Simulation summary

revTPSS run on Ni3GaGeSi4 in #156 finished: E_f = -0.37 eV atom⁻¹
r2SCAN meta-GGA run on Lu2CrO6 in #15 finished: E_f = -2.94 eV atom⁻¹
r2SCAN meta-GGA run on Pr3IrTe2 in #12 finished: E_f = -1.38 eV atom⁻¹
r2SCAN meta-GGA run on Ba2Y(CO3)2F3 in Pbcn finished: E_f = -3.05 eV atom⁻¹
r2SCAN meta-GGA run on Hf6N2Te in #20 finished: E_f = -1.03 eV atom⁻¹
r2SCAN meta-GGA run on LiMn3Nb8O16 in P3m1 finished: E_f = -2.44 eV atom⁻¹
r²SCAN+rVV10 run on Li2YCuI6 in Pmn21 finished: E_f = -1.20 eV atom⁻¹
r2SCAN meta-GGA run on IrPt6CuSi4 in #111 finished: E_f = -0.68 eV atom⁻¹